Computed values

crystal; symmetry; case; method; remark; result
amorphous In-Ga-Zn oxide (In:Ga:Zn = 4:2:3); -; "O atom (bonded to 3 In and 1 Zn; 3.17 Å from the defect) at interstitial H (charge +1; as a hydroxyl; nearest metals Zn at 2.4 Å, In at 2.5 Å, Zn at 2.5 Å, In at 2.6 Å and In at 2.6 Å)"; HSE06 on r2SCAN geometries; "such values missed their lab check; a learned potential made the glass"; C_Q (e²qQ/h) of ¹⁷O -4.01 MHz
reaction Ti(N(CH3)2)3(Cp)* + H* → Ti(N(CH3)2)3* + CpH* on Al-terminated γ-TiAl(110); -; -; optB88-vdW//rev-vdW-DF2; this method puts whole depositions too far uphill; reaction energy for separately adsorbed reactants and products -0.32 eV
nickel monosilicide; Pnma; freestanding 1.84 nm thick membrane with (010) surface orientation, made, 11 atomic layers, with 3.5 F atoms/nm² adsorbed in an ordered layer on the top face, 300 K, current along [100]; r2SCAN; not checked against measurements; "ballistic conductance per unit width 12.8 G₀/nm; area-normalized ballistic conductance 0.539 ×10¹⁵ S/m²; ballistic conductance per unit area normalised by its bulk value 0.833; fraction of bulk conductivity at the same constant scattering time 0.595; ballistic conductance relative to the clean film along the same crystal direction 0.884"
rock-salt scandium arsenide; -; r2SCAN structure; r2SCAN with spin–orbit coupling + Boltzmann transport with a constant relaxation time; "the same calculation in r2SCAN missed its lab check on Hall coefficients for a constant mean free path; the mean Hall coefficient's sign depends on the scattering that is assumed"; normal Hall coefficient at 295 K (low field, negative for n-type conduction) 0.934 ×10⁻¹⁰ m³/C
amorphous InGaZnO4 of low density (5.53 g/cm³); -; "O atom (bonded to 1 Ga and 2 Zn; 2.83 Å from the defect) at an O vacancy holding one H (charge +1; as H on metal; the missing O was bonded to 1 Ga and 2 Zn; nearest metals Zn at 2.1 Å, Ga at 2.2 Å, Zn at 2.5 Å, Zn at 3.3 Å and Ga at 3.8 Å)"; HSE06 on r2SCAN geometries; "such values missed their lab check; a learned potential made the glass; includes a lasting rearrangement of the glass"; C_Q (e²qQ/h) of ¹⁷O 4.43 MHz
hydroxylated β-Ga₂O₃(010) surface (5.8 terminal OH nm⁻², 5.8 bridging OH nm⁻²) after substitution of Br for 2.9 OH nm⁻²; -; 1.37 nm² cell; r2SCAN+rVV10; -; "mean net atomic charge (Bader) before modification, surface Ga that gains 1 added Br neighbors 2.00 e; final-state mean Bader charge of surface gallium bonded to 1 added Br 1.88 e; starting mean length of the surviving Ga–O back bonds at surface Ga to which 1 added Br will be bonded 1.939 angstrom; mean d(Ga–O) of intact back bonds, post-modification, surface Ga with 1 added Br 1.934 angstrom"
wurtzite GaN with Sr on 4.17% of the cation sites and Sn on 4.17% of the cation sites; -; stress-free, one quasi-random Ga44Sr2Sn2N48 cell, single domain; PBEsol; not checked against measurements; "piezoelectric stress constant e33 0.80 C/m2; piezoelectric stress constant e31 -0.42 C/m2; piezoelectric stress constant e15 -0.32 C/m2; substrate-clamped piezoelectric coefficient (e31,f) -0.65 C/m2"
Sc–I pair (neutral atoms, isolated); -; lowest electronic state found, relative to the separate atoms; scalar-relativistic LDA; not checked against measurements; "interatomic potential at 2 Å -0.713 eV; interatomic potential at 2.2 Å -3.111 eV; interatomic potential at 2.4 Å -3.982 eV"